Computed values

r2SCAN+rVV10 run on tetragonal (P42/nmc) ZrO2 with In on 12.5% of the cation sites and compensating vacancies on 3.12% of the O sites, stress-free, one quasi-random Zr28In4O62 cell finished: mean Born effective charge on In atoms = 3.59 e, mean Born effective charge on Zr atoms = 5.39 e, mean Born effective charge on O atoms = -2.67 e